Computed values

ordered Cs0.5K0.5MgP [P4mm, No. 99] by r2SCAN+rVV10 shifted to the HSE06 gap -> n⊥c (λ = 589 nm) 2.73, refractive index n in the crystallographic c direction at λ = 589 nm 2.70
CoFePaO6 [P42nm, No. 102] by r2SCAN+U shifted to the HSE06 gap -> n⊥c (λ = 589 nm) 3.04, refractive index n in the crystallographic c direction at λ = 589 nm 3.45